Calculated properties

1. monoclinic ZrO2 [P21/c], vacancy on Zr's site, charge -4, no free-carrier scattering, averaged over directions: PBEsol (partly with r²SCAN force constants) + T-matrix and Boltzmann transport (remark: the same calculation in r2SCAN missed its lab check on dopants that give free carriers; the defect's scattering is probably a little low; the change in the bonds probably reaches beyond the atoms calculated; the host's anharmonic force constants fit less well than usual; a lower structure may have been missed; this charge state may not be the stable one) lattice thermal conductivity at 300 K for a defect concentration of 1 × 10¹⁷ cm⁻³ 10.7 W/m-K, κ_ph (T = 300 K, n_def = 1 × 10¹⁸ cm⁻³) 10.6 W/m-K, phonon thermal conductivity at 300 K and a defect density of 1 × 10¹⁹ cm⁻³ 10.0 W/m-K, phonon thermal conductivity at 300 K and a defect density of 1 × 10²⁰ cm⁻³ 7.01 W/m-K, phonon heat conductivity for 1 × 10²¹ defects per cubic centimeter at 300 K 3.12 W/m-K
2. 3C-SiC [F-43m, #216], barium on the carbon site (Ba_C), 1×10²⁰ cm⁻³ of defects in the +4 charge state, neglecting phonon-carrier scattering: PBEsol (partly with r²SCAN force constants) + T-matrix and Boltzmann transport (remark: the same calculation in r2SCAN missed its lab check on dopants that give free carriers; the defect's scattering is probably a little low; from a small supercell, whose images affect the defect strongly) phonon thermal conductivity at 300 K with defect-induced force-constant changes but no mass difference 186 W/m-K
3. GaN, platinum on the gallium site (Pt_Ga), defect conc. 1E20/cm³, zero charge, 3 unpaired e⁻: HSE06 (partly with r²SCAN force constants) + T-matrix and Boltzmann transport (remark: the same calculation in r2SCAN missed its lab check; leaves out scattering by the defect's spin or reorientation) κ_lat perpendicular to c at 300 K 97.2 W/m-K, κ_ph(300 K) along c 95.0 W/m-K
4. ZnInGaO4 [R3m, #160], arsenic on the zinc site (As_Zn), ordered cell, q = +3, no phonon-electron scattering, n_def = 1e20 cm⁻³, isotropic average: PBEsol (partly with r²SCAN force constants) + T-matrix and Boltzmann transport (remark: the same calculation in r2SCAN missed its lab check on dopants that give free carriers; the real, disordered material conducts heat much less well) lattice thermal conductivity κ_L at 300 K in the mass-only approximation for defect scattering 23.1 W/m-K
5. MgO, carbon on the oxygen site (C_O), q = +4, C relaxed into a vacancy–C_i-like complex, phonon–electron scattering omitted, n_def = 1 × 10^20 cm^-3: PBEsol (partly with r²SCAN force constants) + T-matrix and Boltzmann transport (remark: the same calculation in r2SCAN missed its lab check on dopants that give free carriers; the defect's scattering is probably a little low) phonon thermal conductivity at 300 K with defect-induced force-constant changes but no mass difference 31.7 W/m-K
6. diamond (C), substitutional cerium (Ce_C), 1×10²⁰ cm⁻³ of defects in the +2 charge state, neglecting phonon-carrier scattering: PBEsol (partly with r²SCAN force constants) + T-matrix and Boltzmann transport (remark: the same calculation in r2SCAN missed its lab check on dopants that give free carriers; from a small supercell, whose images affect the defect strongly) lattice thermal conductivity κ_L at 300 K in the mass-only approximation for defect scattering 513 W/m-K, phonon thermal conductivity at 300 K with defect-induced force-constant changes but no mass difference 749 W/m-K
7. AlN, arsenic on the nitrogen site (As_N), isotropic average, defect density 1e20 cm-3, +2 charge state, 2 unpaired spins, electron-phonon scattering not included: HSE06 (partly with r²SCAN force constants) + T-matrix and Boltzmann transport (remark: the same calculation in r2SCAN missed its lab check on dopants that give free carriers; the defect's scattering is probably a little low; leaves out scattering by the defect's spin or reorientation; rough, as its electronic state depends on the k-points) lattice thermal conductivity at 300 K with a boundary scattering length of 20 nm 23.9 W/m-K, lattice thermal conductivity at 300 K with a boundary scattering length of 100 nm 41.6 W/m-K, lattice thermal conductivity at 300 K with a boundary scattering length of 1000 nm 56.1 W/m-K
8. wurtzite InN [P63mc], Mg on In's site, charge -1, no free-carrier scattering, averaged over directions: HSE06 (partly with r²SCAN force constants) + T-matrix and Boltzmann transport (remark: the same calculation in r2SCAN missed its lab check on dopants that give free carriers; the defect's scattering is probably a little low) lattice thermal conductivity at 300 K for a defect concentration of 1 × 10¹⁷ cm⁻³ 132 W/m-K, κ_ph (T = 300 K, n_def = 1 × 10¹⁸ cm⁻³) 130 W/m-K, phonon thermal conductivity at 300 K and a defect density of 1 × 10¹⁹ cm⁻³ 115 W/m-K, phonon thermal conductivity at 300 K and a defect density of 1 × 10²⁰ cm⁻³ 74.0 W/m-K, phonon heat conductivity for 1 × 10²¹ defects per cubic centimeter at 300 K 30.4 W/m-K
9. α-Ga2O3, tin on the gallium site (Sn_Ga), +1 charge state, 1 × 10²⁰ defects per cm³, excluding scattering by free carriers, isotropic average: r²SCAN + T-matrix and Boltzmann transport (remark: this method missed its lab check on dopants that give free carriers; the defect's scattering is probably a little low) phonon thermal conductivity at 300 K with defect-induced force-constant changes but no mass difference 16.0 W/m-K
10. Ge, interstitial nickel atom (Ni_i), neutral charge state, defect density 1×10²⁰ cm⁻³: PBEsol (partly with r²SCAN force constants) + T-matrix and Boltzmann transport (remark: the same calculation in r2SCAN missed its lab check; the host's gap nearly or wholly closes in this functional; rough, as an atom is too loosely held to be harmonic; sensitive to a small gap between the defect's levels) lattice thermal conductivity at 300 K with a boundary scattering length of 20 nm 5.83 W/m-K, lattice thermal conductivity at 300 K with a boundary scattering length of 100 nm 10.9 W/m-K, lattice thermal conductivity at 300 K with a boundary scattering length of 1000 nm 19.0 W/m-K
11. cubic BAs [F-43m, #216], interstitial nickel atom (Ni_i), zero net charge: HSE06 (partly with r²SCAN force constants) + T-matrix and Boltzmann transport (remark: the same calculation in r2SCAN missed its lab check) lattice thermal conductivity at 300 K for a defect concentration of 1 × 10¹⁷ cm⁻³ 1610 W/m-K, κ_ph (T = 300 K, n_def = 1 × 10¹⁸ cm⁻³) 1490 W/m-K, phonon thermal conductivity at 300 K and a defect density of 1 × 10¹⁹ cm⁻³ 891 W/m-K, phonon thermal conductivity at 300 K and a defect density of 1 × 10²⁰ cm⁻³ 236 W/m-K, phonon heat conductivity for 1 × 10²¹ defects per cubic centimeter at 300 K 56.8 W/m-K
12. bixbyite In2O3 [Ia-3, #206], gallium on the indium site (Ga_In), S6 site of the In sublattice, net charge +2, 1x10^20 defects per cm^3, ignoring scattering by free electrons and holes: PBEsol (partly with r²SCAN force constants) + T-matrix and Boltzmann transport (remark: the same calculation in r2SCAN missed its lab check on dopants that give free carriers; the defect's scattering is probably a little low; rough, as an atom is too loosely held to be harmonic) lattice thermal conductivity at 300 K with a boundary scattering length of 20 nm 2.93 W/m-K, lattice thermal conductivity at 300 K with a boundary scattering length of 100 nm 4.31 W/m-K, lattice thermal conductivity at 300 K with a boundary scattering length of 1000 nm 6.79 W/m-K